Calculated properties

Compound & Symmetry & Functional & Remark & Result \\
\hline
Na2PbNiO4 & P2/m & DFT-HSE06 & - & computed E$_g$^dir 2.25 eV; computed E$_{gap}$ with SO coupling 2.24 eV \\
KIn2F7 & Immm & DFT-HSE06 & - & computed E$_g$^dir 6.20 eV; computed E$_{gap}$ with SO coupling 6.20 eV \\
Pd$_2$AuF$_6$ & C2/m, monoclinic & DFT-HSE06 & - & computed E$_g$^dir 2.08 eV; computed E$_{gap}$ with SO coupling 1.99 eV \\
KUO$_3$Br & Cmcm, orthorhombic & DFT-HSE06 & - & computed E$_g$^dir 3.63 eV; computed E$_{gap}$ with SO coupling 3.08 eV; computed SOC-corrected minimum direct gap 3.09 eV \\
K$_2$LiTmCl$_6$ & P2$_1$/c, monoclinic & DFT-HSE06 & 4f levels left out & computed E$_g$^dir 6.99 eV \\
Cu3FeO6 & Cmmm & r2SCAN+U & - & computed E$_g$^dir 0.67 eV \\
Cs$_3$PuBr$_6$ & P2$_1$/c, monoclinic & r2SCAN+U & - & computed E$_g$^dir 2.04 eV; computed E$_{gap}$ with SO coupling 1.87 eV \\
Na$_2$TlRhCl$_6$ & R3, rhombohedral & DFT-HSE06 & - & computed E$_g$^dir 3.17 eV; computed E$_{gap}$ with SO coupling 2.94 eV; computed SOC-corrected minimum direct gap 3.12 eV \\
RaGd$_2$PtO$_5$ & P4/mbm, tetragonal & DFT-r2SCAN & - & computed E$_g$^dir 2.99 eV; computed E$_{gap}$ with SO coupling 2.82 eV \\
C$_9$H$_6$N$_2$S & P$\bar{1}$, triclinic & DFT-HSE06 & - & computed E$_g$^dir 2.62 eV; computed E$_{gap}$ with SO coupling 2.60 eV \\
Sc2S2ICl & Pmm2 & DFT-HSE06 & - & computed E$_g$^dir 2.67 eV; computed E$_{gap}$ with SO coupling 2.48 eV; computed SOC-corrected minimum direct gap 2.56 eV \\
AcMo(PO$_4$)$_2$ & P$\bar{3}$, trigonal & DFT-HSE06 & - & computed E$_g$^dir 4.98 eV \\
gadolinium calcium oxoborate & Cm, monoclinic & DFT-HSE06 & - & computed E$_g$^dir 6.18 eV \\
AcZrRuO6 & P312 & DFT-r2SCAN & - & computed E$_g$^dir 1.71 eV; computed E$_{gap}$ with SO coupling 1.53 eV \\
Br$_{6}$Ga$_{2}$U & P2$_{1}$/c & DFT-HSE06 & - & computed E$_g$^dir 2.65 eV \\
CuInHfS$_4$ & Imma, orthorhombic & DFT-HSE06 & - & computed E$_g$^dir 1.30 eV; computed E$_{gap}$ with SO coupling 1.29 eV; computed SOC-corrected minimum direct gap 1.29 eV \\